First-principles data

With r2SCAN meta-GGA, we obtain for MnCo2B (Pnma) a ρ of 7.82 g/cm³, an energy relative to the most stable decomposition products of 16 meV per atom, an E_coh of 4.98 eV/atom and a DOS(E_F) of 0.41 per eV per atom.
Calculations on Cs4Al3F13 (P4/mmm) with r2SCAN meta-GGA yield a volume per atom of 16 Å³/atom.
Calculations on Li8SnSi (R-3m) (pair: Si Sn) with a learned potential, in random cells that it relaxed and DFT didn't yield an ordering energy ΔE_ord from a machine-learned interatomic potential, in cells optimised with that potential and not with DFT of -5 meV per atom.
Calculations on trigonal TlFe3TiO7 (P312, no. 149) with r²SCAN+U yield a largest atom-resolved magnetic moment of 3.94 μB, a μ_0M of 0.00 T and an E(lowest non-FM order) − E(FM) of -237.6 meV per magnetic atom.
With r²SCAN+U, we obtain for tetragonal Cr(SeO4)F (P4/n, no. 85) a net magnetic moment μ of 0.0 μB/atom.
Calculations on LiRuGe (Cmcm) (metal: Li) with r2SCAN meta-GGA yield a reduction potential vs. Li of 0.40 V, a Li capacity of the first reduction step of 74 mAh/g, a V_ox vs. Li of 0.40 V and a theoretical Li capacity of the first oxidation plateau of 74 mAh/g.
With r2SCAN meta-GGA, we obtain for rhombohedral La5Co3Te4 (R-3m, no. 166) a calculated band gap of 0.0 eV.
With r2SCAN meta-GGA, we obtain for orthorhombic Nb2NiOs5 (Amm2, no. 38) a ρ of 17.10 g/cm³, an E_coh of 7.39 eV/atom and a DOS(E_F) of 0.88 per eV per atom.